Simulation summary

Formula; System; Theory; Remark; Result
gas-phase dissociation SiF2(NEtMe) → SiF2 + NEtMe; -; PBE0-D3(BJ)//ωB97X-D3(BJ); not checked against measurements; bond dissociation energy at 0 K 2.09 eV
reaction RuO(dmbd)* → Ru(dmbd)* + O* on Ru(10-15); dmbd: 2,3-dimethylbutadiene; harmonic transition-state theory on RPBE//rev-vdW-DF2; the barrier may be too low, as DFT didn't follow the whole path; "log10 k_fwd (s⁻¹) at 200 °C 9.1; log10 k_fwd (s⁻¹) at 300 °C 9.8; log10 k_fwd (s⁻¹) at 400 °C 10.3; log10 of the site-normalized backward rate constant in s⁻¹ at unit coverages, 300 °C 5.3"
the reaction WOCl4(g) + 4 SiH2Cl2(g) → WSi2(s) + SiCl4(g) + SiCl3OH(g) + H2(g) + 5 HCl(g); -; optB88-vdW//rev-vdW-DF2; this method missed its lab check, putting depositions too far uphill; "electronic energy of reaction 0.71 eV; reaction free energy at 200 °C with each gas at 1 bar -0.79 eV; reaction free energy at 300 °C with each gas at 1 bar -1.10 eV; reaction free energy at 400 °C with each gas at 1 bar -1.41 eV"
amorphous InGaZnO4 surface at a coverage of 6.9 OH per nm²; C atom (bonded to O and 2 C) of intact adsorbed hexafluoroacetylacetone (enol), θ = 0.86 nm⁻²; PBEsol ΔSCF on r2SCAN+rVV10 geometries; "not checked against measurements; one small patch, and a learned potential made the glass; the surface is metastable, as it has a lower form; at best metastable, as a reacted form is lower; a bond of the surface opens"; C 1s ΔBE (ref. C in gas-phase hfacH, bonded to O and 2 C, bonds to non-H atoms 1.31, 1.36 and 1.52 Å) -2.77 eV
I/RuAl(110) with 1.0 I atoms nm⁻² adsorbed on the originally clean surface; reaction 1/2 I2(g) → I(surface), periodic surface cell, 1.00 nm² in area; rev-vdW-DF2//r2SCAN+rVV10; "r2SCAN+rVV10 missed its lab check; its electronic state is in doubt; r2SCAN+rVV10's magnetism here may be an artefact"; coverage-averaged reaction energy, 0 → this coverage -2.13 eV
perovskite CaTiO3; (111) film at +2% biaxial strain, space group Pc, pseudocubic axes a ≤ b ≤ c; DFT-PBEsol; not checked against measurements; "unit-cell dimension a 3.826 Å; b lattice parameter 3.826 Å; lattice parameter c 3.852 Å; V_cell/Z 56.35 Å3; average bond angle at anions shared by neighboring octahedra 153.8 degrees; maximum lattice angle deviation from 90° 1.6 degrees"
protonolysis reaction Zn(C2H5)2 + HN(CH3)2 → Zn(N(CH3)2)(C2H5) + C2H6 in the gas phase; -; CCSD(T)//ωB97X-D3(BJ); -; enthalpy change from reactants to products at 298 K -44.2 kJ/mol
aqueous oxidation of the Si-Si bond of Si(OH)3-SiH2BH3⁻ (a cluster model of boron-doped silicon) by H2O2; reactants plus 3 explicit H2O, etchant conc. 1 M, multistep oxidative route; ωB97M-V/SMD//B3LYP-D4; this method missed its lab check; "ΔE_el(separated reactants → reactant complex) -49.9 kJ/mol; E_el(TS1) − E_el(separated reactants) for Si–O bond formation with 2 H transfers 37.8 kJ/mol; electronic energy of INT (adduct) relative to infinitely separated reactants 26.5 kJ/mol; electronic energy of the second transition state relative to the separated reactants (Si-O forms, Si-Si breaks, O-O breaks and 2 H transfers) 59.5 kJ/mol; electronic energy ΔE of the product complex referenced to the free reactants -602.8 kJ/mol"